diamond cubic silicon (space group Fd-3m), substitutional Sc impurity (Sc_Si), charge 0, spin 1/2, about Cs symmetry, nucleus: Si with 4 Si at 2.35 to 2.36 Å, 7.17 Å from the atom with the most spin, mean of 2 alike by DD-PBE0 on HSE06 geometries (remark: sensitive to the k-mesh) -> local spin population from Voronoi analysis 0.009 electrons
4H-SiC (space group P63mc), Ti on Si's site next to a vacancy of Si, 4H polytype, charge -2, spin 1, on the hexagonal site of Si and the quasi-cubic site of Si, about Cs symmetry, nucleus: Si with 4 C at 1.83 to 1.91 Å, 1.83 Å from the atom with the most spin, mean of 2 alike, the highest in isotropic coupling's size of 3 such by HSE06 hybrid DFT -> local spin population from Voronoi analysis 0.002 electrons, site-projected net spin of s character (PAW sphere) -0.003 electrons, p-orbital spin population in the atom's PAW sphere -0.006 electrons, d-projected spin magnetization within the atom's PAW sphere 0.007 electrons
monoclinic HfO2 (space group P21/c), La on Hf's site next to a vacancy of O, charge -2, spin 1/2, on the O site with 3 Hf at a mean 2.08 Å, about C1 symmetry, nucleus: Hf with 6 O at 2.03 to 2.31 Å, 3.24 Å from the atom with the most spin by HSE06 hybrid DFT -> local spin population from Voronoi analysis 0.013 electrons, site-projected net spin of s character (PAW sphere) -0.001 electrons, d-projected spin magnetization within the atom's PAW sphere 0.002 electrons
beta-silicon nitride, B–P defect pair (B_Si–P_Si), charge +1, spin 1/2, about C1 symmetry, nucleus: B with 4 N at 1.56 to 1.71 Å, part of the defect, 1.71 Å from the atom with the most spin by r2SCAN on HSE06 geometries -> local spin population from Voronoi analysis -0.012 electrons